Calculated properties

Formula	Case	Functional	Remark	Molecular adsorption energy (negative if bound) [eV]
amorphous HfO₂ with 6.7×10¹⁴ OH/cm²	HfCl4 adsorbed on a full inhibitor layer of HCOOH (bound by HCOOH + OH* → CHO2* + H2O; 6.7 per nm²), slab cell with a surface area of 1.19 nm²	rev-vdW-DF2//r2SCAN+rVV10	not checked against measurements; one patch of a glass that a learned potential made	-1.03